DFT results

r2SCAN gives Mg14SnZr (space group Amm2, #38) an optical dielectric constant (real part, 633 nm) of -23 and an imaginary dielectric function ε_2(633 nm) of 20. HSE06 predicts that C8H7ClO3 (space group P21) has a computed minimum direct band gap of 4.96 eV and a computed band gap including spin-orbit coupling of 4.96 eV. HSE06 gives Cs2CuF6Pb (space group Fm-3m, #225) a largest sphere-integrated Cu moment magnitude of 0.83 μB. HSE06 predicts that BiOS (space group I4/mmm, #139) has a computed band-gap energy of 1.1 eV. r²SCAN+rVV10 shifted to the HSE06 gap gives C16H12O5Zn (space group P2/c, #13) a refractive index at 589 nm approximately along c* of 1.62, a n (E ∥ b, λ = 589 nm) of 2.15 and a refractive index at 589 nm in a direction 5° from the a axis of 2.62. r2SCAN gives Ti4MnCo3 (space group P4/mmm) an avg. Bader vol. (Ti) of 9.8 Å³, an avg. Bader vol. (Mn) of 16.2 Å³ and an avg. Bader vol. (Co) of 16.7 Å³. r²SCAN+rVV10 gives C15H12ClN3O (space group P-1, #2) an electric field gradient (EFG) V_zz at oxygen nuclei of -18.2 ×10²¹ V/m², an EFG asymmetry parameter η at the O site of 0.31, an absolute value of eQV_zz/h at the oxygen nucleus of 11.3 MHz, a highest O NQR frequency of 3.32 MHz, an electric field gradient (EFG) V_zz at chlorine nuclei of 34.5 ×10²¹ V/m² and an EFG asymmetry parameter η at the Cl site of 0.11. r2SCAN gives Ga3La3Ni2 (space group P-62m, #189) a cell volume per atom of 22 Å3/atom.